Computed values

With HSE06, we obtain for tetragonal Ca3NbAu4 in P4/mmm a formation energy of -0.42 eV per atom.
With HSE06, we obtain for rhombohedral Ba3As2O8 in R-3m (on the lattice of Ba3Nb2O8) a mean electron effective mass of 0.39 electron masses.
Calculations on tetragonal HfPtMn in I4mm with r²SCAN yield a net magnetic moment of 0.00 μB per atom.
With GFN1-xTB (tight binding), we obtain for orthorhombic ordered Sn0.2Ge0.4Si0.4 in Imm2 (+4.5% uniaxial strain along [100]) an energy relative to the unstrained cell of 11.67 meV/atom and a uniaxial stress, positive in tension of 3.133 GPa.